Simulation summary

Formula	System	Method	Quadrupole coupling eQVzz/h of ⁹¹Zr [MHz]	Net spin on the atom (in its Voronoi cell) [electrons]
monoclinic ZrO2	N replacing O adjacent to Sc replacing Zr, charge +1, spin 1/2, on the O site with 3 Zr at a mean 2.09 Å, about C1 symmetry, nucleus: Zr with 7 O at 2.08 to 2.28 Å, 3.14 Å from the atom with the most spin	PBEsol on HSE06 geometries	-44.7	0.010